Computed values

Nb2Cr3Ru (space group P63/mmc) by DFT-r2SCAN → nearest neighbours (Cr–Cr) 2.37 Å, nearest neighbours (Cr–Ru) 2.54 Å, nearest neighbours (Nb–Ru) 2.89 Å